Within r²SCAN+U, a (01$\bar{1}$2)-oriented InMoO$_{4}$ surface in P$\bar{3}$m1 (2 O termination above O) is found to have a surface relaxation Δz of the outer O atoms (relative to the slab center, outward positive) of 0.02 angstrom.

Within r²SCAN+rVV10, a (20$\bar{1}$)-oriented As$_{3}$Ge$_{2}$Si surface in C2/m (As termination above As and As) is found to have a surface relaxation Δz of the outer As atoms (relative to the slab center, outward positive) of -0.01 angstrom.

a (10$\bar{1}$0)-oriented Ag$_{3}$F$_{4}$ surface in P6$_{3}$/m (Ag termination above F) was studied in r²SCAN, where its surface relaxation Δz of the outer Ag atoms (relative to the slab center, outward positive) equals -0.04 angstrom.

a (001)-oriented monoclinic Mo$_{8}$O$_{23}$ surface in P2/c (a half-occupied layer of O termination above MoO, a half-occupied layer of O and 2 O) was studied in r²SCAN+U, where its surface relaxation Δz of the outer O atoms (relative to the slab center, outward positive) equals -0.19 angstrom.

The (01-12) surface of LiZr2(AsO4)3 in R-3c (ending in half a plane of Li over O) was studied in r²SCAN, where its surface relaxation Δz of the outer Li atoms (relative to the slab center, outward positive) equals -0.88 angstrom.

Within r²SCAN, a (001)-oriented CaSi$_{3}$ surface in I4/mmm (a half-occupied layer of Ca termination above Ca) is found to have a surface relaxation Δz of the outer Ca atoms (relative to the slab center, outward positive) of -0.25 angstrom.

Within r²SCAN, a (010)-oriented brownmillerite In$_{2}$O$_{5}$Sr$_{2}$ surface (a half-occupied layer of O termination above O) is found to have a surface relaxation Δz of the outer O atoms (relative to the slab center, outward positive) of -0.36 angstrom.

Within r²SCAN, a (001)-oriented O$_{6}$Ta$_{2}$Ti surface in P4$_{2}$/mnm (a half-occupied layer of TiO$_{2}$ termination above TaO$_{2}$) is found to have a surface relaxation Δz of the outer Ti atoms (relative to the slab center, outward positive) of -0.40 angstrom.

Within r²SCAN, a (001)-oriented CrKP$_{2}$S$_{7}$ surface in C2 (a half-occupied layer of K termination above S) is found to have a surface relaxation Δz of the outer K atoms (relative to the slab center, outward positive) of -0.65 angstrom.

Within r²SCAN, the (001) surface of Y2ZnO4 in C2/m (ending in O over Y) is found to have a surface relaxation Δz of the outer O atoms (relative to the slab center, outward positive) of -0.08 angstrom.

The (0001) surface of HfNbC2 in R-3m (ending in half a plane of Hf over C) was studied in r²SCAN, where its surface relaxation Δz of the outer Hf atoms (relative to the slab center, outward positive) equals -0.23 angstrom.

Within r²SCAN, a (101)-oriented tetragonal zirconium trialuminide surface (a half-occupied layer of Al termination above Al, Al and Zr) is found to have a surface relaxation Δz of the outer Al atoms (relative to the slab center, outward positive) of 0.01 angstrom.

Within r²SCAN, the (001) surface of Sr2IrN2 in I4/mmm (ending in SrN over Ir) is found to have a surface relaxation Δz of the outer Sr atoms (relative to the slab center, outward positive) of 0.03 angstrom and a surface relaxation Δz of the outer N atoms (relative to the slab center, outward positive) of 0.01 angstrom.

a (0001)-oriented rocksaline MgMoN$_{2}$ surface (a half-occupied layer of Mg termination above N) was studied in r²SCAN, where its surface relaxation Δz of the outer Mg atoms (relative to the slab center, outward positive) equals -0.23 angstrom.

Within r²SCAN, a (001)-oriented B$_{2}$Mn$_{5}$Si surface in I4/mcm (a half-occupied layer of Si termination above 2 Mn) is found to have a surface relaxation Δz of the outer Si atoms (relative to the slab center, outward positive) of 0.08 angstrom.

The (10-10) surface of Bi2Si3O9 in P63/m (ending in 2 O over Bi2O2, Si, O, Si, O and 2 O) was studied in r²SCAN, where its surface relaxation Δz of the outer O atoms (relative to the slab center, outward positive) equals -0.05 angstrom.

The (011) surface of RbH2PO3 in P21/c (ending in H over H2O4) was studied in r²SCAN, where its surface relaxation Δz of the outer H atoms (relative to the slab center, outward positive) equals 0.36 angstrom.

a (10$\bar{1}$1)-oriented corundum-type Mg$_{4}$O$_{9}$Ta$_{2}$ surface (O (out of 3 O) termination above Mg (out of Mg$_{2}$Ta), O (out of 3 O), 2 O (out of 3 O), MgTa (out of Mg$_{2}$Ta), 2 O (out of 3 O) and Mg$_{2}$Ta) was studied in r²SCAN, where its surface relaxation Δz of the outer O atoms (relative to the slab center, outward positive) equals -0.10 angstrom.

Within r²SCAN+rVV10, a (110)-oriented Ba$_{3}$MgO surface in Pm$\bar{3}$m (a half-occupied layer of Ba termination above BaMgO) is found to have a surface relaxation Δz of the outer Ba atoms (relative to the slab center, outward positive) of -0.10 angstrom.

Within r²SCAN, a (001)-oriented Pd$_{2}$Ti surface in I4/mmm (Pd termination above Ti) is found to have a surface relaxation Δz of the outer Pd atoms (relative to the slab center, outward positive) of -0.01 angstrom.

Within r²SCAN+U+rVV10, a (101)-oriented ClHMnO surface in Pnma (Cl termination above Cl) is found to have a surface relaxation Δz of the outer Cl atoms (relative to the slab center, outward positive) of -0.73 angstrom.

Within r²SCAN, a (101)-oriented α-iron disilicide surface (Si termination above Fe) is found to have a surface relaxation Δz of the outer Si atoms (relative to the slab center, outward positive) of -0.09 angstrom.

Within r²SCAN, a (110)-oriented O$_{4}$Sn$_{2}$Ti surface in P4$_{2}$/mbc (Sn termination above O) is found to have a surface relaxation Δz of the outer Sn atoms (relative to the slab center, outward positive) of -0.47 angstrom.

The (100) surface of NbPt2Zn in P4/mmm (ending in half a plane of Pt over NbZn) was studied in r²SCAN, where its surface relaxation Δz of the outer Pt atoms (relative to the slab center, outward positive) equals 0.04 angstrom.